PBEsol predicts that the RuAl₂ (001) surface (space group Fddd) (6.6 Å thick layer) has an E_vac − E_F of 4.54 eV. mTASK gives neutral Ta on the Zr site in a sheet of Zr₂TaSe₆ (calculated in a cell of 36 atoms) an E_vac − E_F of 4.77 eV. HSE06 predicts that the (100) surface of RhPtGe2 (space group Pmn21) (9.1 Å film) has an E_vac − E_F of 4.73 eV. r2SCAN+D3(BJ) predicts that a nanosheet of W₂ReS₄Se₂ (space group Cm) (2 ML) (remark: doubtful) has an E_vac − E_F of 4.17 eV. HSE06 gives In substituting for Bi in a sheet of Pd5BiSe2 (1 in 4) (remark: doubtful) an E_vac − E_F of 5.11 eV. HSE06 gives the TiTaNiAu (110) surface (space group P4mm) (6.7 Å thick layer) an E_vac − E_F of 4.48 eV. r2SCAN+D3(BJ)-ATM predicts that the HfTiNbPd (110) surface (space group P4mm) (6.9 Å thick layer) has an E_vac − E_F of 4.17 eV. HSE06 gives the YNi₂Ga (112̄0) surface (space group P6₃/mmc) (10.2 Å thick layer) an E_vac − E_F of 3.95 eV. r2SCAN+SOC gives the VPd₂Au₂ (110) surface (space group I4/mmm) (7.8 Å thick layer) an E_vac − E_F of 4.90 eV. PBEsol gives the (10-10) surface of SrNiSi2 (space group R-3m) (6.7 Å film) an E_vac − E_F of 3.64 eV. HSE06 gives the (100) surface of MoNiSi (space group Pnma) (6.0 Å film) an E_vac − E_F of 4.72 eV. r²SCAN predicts that the Zr₃Ga₇ (100) surface (space group C2/m) (15.0 Å thick layer) has an E_vac − E_F of 3.95 eV. PBEsol predicts that the Sc₃CuZn₃Si₂ (101̄0) surface (space group P6̄2m) (11.1 Å thick layer) has an E_vac − E_F of 3.47 eV. PBEsol gives the (100) surface of BaSr2Zn4 (space group Immm) (4.4 Å film) an E_vac − E_F of 2.57 eV. r²SCAN gives the NbMoCo₄ (101̄0) surface (space group P3̄m1) (4.0 Å thick layer) (remark: doubtful) an E_vac − E_F of 4.17 eV. HSEsol predicts that the (110) surface of Sc2TiZn3 (space group P4/mmm) (6.9 Å film) has an E_vac − E_F of 4.02 eV. LDA gives a (010) film of RuSnSe (about 9 Å thick (on the ordered crystal's own axes), with Te for the outermost Se) an E_vac − E_F of 4.44 eV. HSEsol gives the Sr₂PdCuAs₂ (112̄0) surface (space group P6̄m2) (4.2 Å thick layer) an E_vac − E_F of 3.78 eV. PBEsol gives the MgRhCuSn (110) surface (space group F4̄3m) (4.4 Å thick layer) an E_vac − E_F of 3.77 eV. HSE12s gives the V₂Pd₂C (101̄1) surface (space group R3̄m) (4.9 Å thick layer) an E_vac − E_F of 4.27 eV. r2SCAN+SOC gives the L21 MnRh₂Al (110) surface (4.2 Å thick layer) an E_vac − E_F of 4.67 eV. r²SCAN predicts that the MoMn₂Al (110) surface (space group P4/mmm) (6.2 Å thick layer) (remark: doubtful) has an E_vac − E_F of 4.46 eV. HSE06 gives the (110) surface of V5Cr3 (space group P4/mmm) (4.1 Å film) an E_vac − E_F of 4.75 eV. PBEsol predicts that the (010) surface of Sc3AsTe2 (space group C2/c) (18.0 Å film) has an E_vac − E_F of 3.50 eV.